Calculated properties

At the DFT-r2SCAN level, B4 Mn3 (space group Immm) shows an average Bader charge of Mn of 0.81 e and an average Bader charge of B of -0.61 e.

According to DFT-r2SCAN, Ni6Zn5Ge (space group Cmmm) has an average Bader charge of Ni of -0.22 e, an average Bader charge of Zn of 0.26 e and an average Bader charge of Ge of 0.05 e.